DFT results

LAK on r2SCAN geometries predicts that an O atom (neighbours Ga at 1.84 Å (which has 4 O), Ga at 1.86 Å (5 O), In at 2.16 Å (5 O); 2.59 Å from the defect) at interstitial H (charge -1; as H on metal; nearest metals Zn at 1.7 Å, In at 1.9 Å, Zn at 2.7 Å, In at 2.9 Å and Ga at 3.3 Å) in amorphous InGaZnO4 (remark: such values missed their lab check; a learned potential made the glass; usually not the lowest form at this charge; includes a lasting rearrangement of the glass) has a C_Q(¹⁷O) of 4.18 MHz and an electric field gradient asymmetry parameter of 0.29. HSE06 gives Al on Si's site in α-quartz SiO2 (P3221) (in its lowest form at each charge) (remark: not checked against measurements) a (0/1-) CTL above the VBM of 1.31 eV, a linear pressure coefficient of ε(0/-1) − E_VBM of 9 meV/GPa and a pressure dependence of the (0/-1) level depth below E_C, d(E_C − E_T)/dP of 96 meV/GPa.